At the rev-vdW-DF2 level, MeSH adsorbed on Mo(110), with half a layer of O in threefold hollows (2×1) (intact molecule, surface coverage 0.89 nm^-2) (remark: at best metastable, as a reacted form is lower in r2SCAN+rVV10) shows a shortest bond from adsorbate S to surface Mo of 2.58 Å.